Simulation summary

Compound; Symmetry; Theory; Remark; Result
La5Ni3Ga2Si3BrF; R3m; r2SCAN, with faces that a learned potential relaxed and DFT didn't; -; formation energy of a 5 nm particle, from slabs that a learned potential relaxed and DFT didn't -1.061 eV per atom
K5Bi4InTeS9; R3m; r2SCAN+rVV10; -; "density 4.79 g/cm³; cohesive energy 3.32 eV/atom"
CsSc12Si2Te12; P2/m; r2SCAN+rVV10; -; bulk modulus 43 GPa
MgHg2Se3; Imm2; r2SCAN+rVV10; -; volume 27.9 Å³ per atom
NbRe; Pm-3m; r²SCAN; -; magnetic moment 0.00 μB per atom
CsRbZn8Sb2Te6O32; P2; HSE06; -; computed band gap 2.78 eV
GaTiF6; P-1; HSE06; the magnetic order is undecided; "largest atomic moment 0.72 μB; magnetisation 0.11 T; lead of parallel spins over the best other order 0.0 meV per magnetic atom"
CrAlB4; P6/mmm; r²SCAN; -; "largest atomic moment 2.46 μB; magnetisation 0.00 T; size of the spin polarisation at Fermi level 0.00 %; lead of parallel spins over the best other order -95 meV per magnetic atom"